crystal	system	functional	remark	molecular adsorption energy (negative if bound) [eV]
amorphous SiO2 with 4.1 OH per nm²	Mo(CO)6 adsorbed on a full inhibitor layer of (dimethylamino)dimethyl(octyl)silane (bound by SiMe2(nOct)(NMe2) + H* → SiC10H23* + C2H7N; 2.8 per nm²), 1.45 nm² cell	HSE06-D3(BJ)//r2SCAN+rVV10	not checked against measurements; one patch of a glass that a learned potential made; the slab has a lower form	-0.79